## trigonal Al3BN2P2 (space group P3m1, no. 156)
DFT (PBEsol) results
lowest optical phonon at the zone centre (negative if imaginary): 86.41 cm⁻¹

## Ti3Pt2NiSi3 (space group Imm2)
DFT (PBEsol) results
lowest optical phonon at the zone centre (negative if imaginary): 107.0 cm⁻¹

## Ta2RuPt (space group I4/mmm)
MACE-MPA-0 (machine-learned potential) results
lowest optical phonon at the zone centre (negative if imaginary): 92.34 cm⁻¹

## rhombohedral B5P2AsSb2 (space group R3m, no. 160)
MACE-MPA-0 (machine-learned potential) results
lowest optical phonon at the zone centre (negative if imaginary): 58.18 cm⁻¹

## Fe5Ir (space group P4/mmm)
PET-OMat-S (machine-learned potential) results
lowest optical phonon at the zone centre (negative if imaginary): 107.0 cm⁻¹

## trigonal NiCo5Fe6 (space group P-3m1, no. 164)
EAM (force field) results
lowest optical phonon at the zone centre (negative if imaginary): 87.29 cm⁻¹

## rhombohedral Ag2Sc2C (space group R-3m, no. 166)
DFT (PBEsol) results
lowest optical phonon at the zone centre (negative if imaginary): 71.33 cm⁻¹

## Fr3OI (space group P63/mmc)
DFT (PBEsol) results
lowest optical phonon at the zone centre (negative if imaginary): 21.43 cm⁻¹
mean electronic relative permittivity: 4.035
long-wavelength refractive index (mean over directions): 2.009

## orthorhombic ZnCd4Se2Te3 (space group Imm2, no. 44)
MACE-MPA-0 (machine-learned potential) results
lowest optical phonon at the zone centre (negative if imaginary): 29.62 cm⁻¹

## TiTaW (space group P3m1)
EAM (force field) results
lowest optical phonon at the zone centre (negative if imaginary): 96.06 cm⁻¹

## MgYCuP2 (space group P3m1)
DFT (PBEsol) results
lowest optical phonon at the zone centre (negative if imaginary): 102.1 cm⁻¹

## trigonal Co3RhRu2 (space group P3m1, no. 156)
DFT (PBEsol) results
lowest optical phonon at the zone centre (negative if imaginary): 84.90 cm⁻¹